Simulation summary

* antiperovskite Li₃HTe: HSE theoretical minimum direct band gap 4.54 eV
* gallium(II) selenide (Pnnm, orthorhombic): r2SCAN with independent particles and HSE06's gap difference in optical absorption threshold between polarizations 0.37 eV, ion-clamped dielectric constant within the independent-particle approximation (IPA) 10.31, theoretical maximum solar cell efficiency for a film 500 nm thick 14.1 %, optical absorption coefficient α at 589 nm 0.00 per μm [measured: GaSe (phase not stated): electronic permittivity 7 (single crystal, optical dielectric constant)]